First-principles data

loss of one H atom from adsorbed BH₂Cl to the Ir(111) surface, leaving BHCl* and H*
functional: harmonic transition-state theory on optB88-vdW//rev-vdW-DF2
remark: the same calculation in rev-vdW-DF2 missed its lab check on barriers; only an estimate, as no saddle converged
log10 of the forward rate constant in s⁻¹ at 200 °C: 10.3
log10 of the forward rate constant in s⁻¹ at 300 °C: 10.7
log10 of the forward rate constant in s⁻¹ at 400 °C: 11.0
log10 of the reverse rate constant in s⁻¹ at 300 °C, per site at unit coverages: 9.7
log10 of the reaction probability per incident gas molecule at 300 °C: 0.0

the reaction Ti(C6H6)* → Ti* + C6H6* on Si-terminated C54-TiSi2(111)
functional: harmonic transition-state theory on RPBE//rev-vdW-DF2
remark: only an estimate, as no saddle converged
log10 of the forward rate constant in s⁻¹ at 200 °C: 0.9
log10 of the forward rate constant in s⁻¹ at 300 °C: 3.1
log10 of the forward rate constant in s⁻¹ at 400 °C: 4.6
log10 of the reverse rate constant in s⁻¹ at 300 °C, per site at unit coverages: 11.7

P2* → 2 P* on Ni/Si-terminated NiSi(111)
functional: harmonic transition-state theory on r²SCAN+rVV10//rev-vdW-DF2
remark: the same calculation in rev-vdW-DF2 missed its lab check on barriers
log10 of the forward rate constant in s⁻¹ at 200 °C: 8.3
log10 of the forward rate constant in s⁻¹ at 300 °C: 9.1
log10 of the forward rate constant in s⁻¹ at 400 °C: 9.6
log10 of the reverse rate constant in s⁻¹ at 300 °C, per site at unit coverages: 2.2

decomposition step of surface-bound cyclic C(CHCH₂)CHCHCHCHCH to cyclic C(CHCH)CHCHCHCHCH plus adsorbed H on Mo(321)
functional: harmonic transition-state theory on optB88-vdW//rev-vdW-DF2
remark: the same calculation in rev-vdW-DF2 missed its lab check on barriers
log10 of the forward rate constant in s⁻¹ at 200 °C: 4.9
log10 of the forward rate constant in s⁻¹ at 300 °C: 6.4
log10 of the forward rate constant in s⁻¹ at 400 °C: 7.4
log10 of the reverse rate constant in s⁻¹ at 300 °C, per site at unit coverages: 3.1
log10 of the reaction probability per incident gas molecule at 300 °C: 0.0

loss of one H atom from adsorbed BH₂OH to the W(110) surface, leaving BHOH* and H*
functional: harmonic transition-state theory on rev-vdW-DF2
remark: this method missed its lab check on barriers
log10 of the forward rate constant in s⁻¹ at 200 °C: 10.9
log10 of the forward rate constant in s⁻¹ at 300 °C: 11.4
log10 of the forward rate constant in s⁻¹ at 400 °C: 11.8
log10 of the reverse rate constant in s⁻¹ at 300 °C, per site at unit coverages: 8.7
log10 of the reaction probability per incident gas molecule at 300 °C: 0.0

the reaction RhO(acac)* → Rh(acac)* + O* on Rh(211), acac: acetylacetonate
functional: harmonic transition-state theory on r²SCAN+rVV10//rev-vdW-DF2
remark: the same calculation in rev-vdW-DF2 missed its lab check on barriers; the slab's lower magnetic state isn't used
log10 of the forward rate constant in s⁻¹ at 200 °C: 7.1
log10 of the forward rate constant in s⁻¹ at 300 °C: 8.1
log10 of the forward rate constant in s⁻¹ at 400 °C: 8.8
log10 of the reverse rate constant in s⁻¹ at 300 °C, per site at unit coverages: 8.7

conversion of surface-bound Zn(C₂H₅) and RuOF₄ into surface-bound Zn(C₂H₅)F and RuOF₃ on Ru(0001)
functional: harmonic transition-state theory on RPBE//rev-vdW-DF2
remark: a lower minimum lies just before the saddle
log10 of the forward rate constant in s⁻¹ at 200 °C, per site at unit coverages: 12.6
log10 of the forward rate constant in s⁻¹ at 300 °C, per site at unit coverages: 12.7
log10 of the forward rate constant in s⁻¹ at 400 °C, per site at unit coverages: 12.9

loss of one O atom from adsorbed CH₃CO to the Pt(111) surface, leaving CH₃C* and O*
functional: harmonic transition-state theory on rev-vdW-DF2
remark: this method missed its lab check on barriers
log10 of the forward rate constant in s⁻¹ at 200 °C: -8.8
log10 of the forward rate constant in s⁻¹ at 300 °C: -5.1
log10 of the forward rate constant in s⁻¹ at 400 °C: -2.5
log10 of the reverse rate constant in s⁻¹ at 300 °C, per site at unit coverages: -1.8